According to LAK on r²SCAN geometries, an O atom (bonded to 1 In and 3 Ga at 1.88 to 2.46 Å) in amorphous InGaZnO₄ quenched at 270 K/ps (defect-free, quenched sample 4) (remark: such values missed their lab check; a learned potential made the glass) has a quadrupole coupling C_Q of ¹⁷O of 3.48 MHz.